First-principles data

GW (G0W0 from PBE) predicts that ScInN₂ (scandium indium nitride) (space group R-3m) has a calculated band gap of 2.95 eV. r2SCAN meta-GGA predicts that α-Ga₂O₃ (space group R-3c) (at 15 gigapascals) has a calculated band gap of 4.11 eV. When Ga2O3 (α, corundum, R-3c) at ambient pressure is measured, the band gap is 5.1 eV. vdW-DF predicts that θ-TaN (space group P-6m2) (+2.4% axial strain along [1-100] at fixed cross-section) has a calculated band gap of 0.00 eV. Experimentally, unstrained TaN (ε, hexagonal B35) has a band gap of 0 eV (a metal, no gap). HSE06 hybrid DFT predicts that h-BN has a calculated band gap of 4.76 eV. When it is measured, the band gap is 6.4 eV (hexagonal, approximate). r2SCAN meta-GGA predicts that In₃Ga₃As₅Sb (space group Cm) (under uniaxial strain of +2.25% in the [010] direction) has a calculated band gap of 0.00 eV. GLLB-SC predicts that WMoTe4 (space group P-6m2) (-1.5% biaxial strain in the (0001) plane) has a calculated band gap of 1.00 eV. vdW-DF-cx gives GeTiO₂Se (space group Pmm2) a calculated band gap of 0.40 eV. HSE03 gives calcite-type FeCO₃ (spins antiparallel between neighbouring (0001) planes) a calculated band gap of 0.00 eV.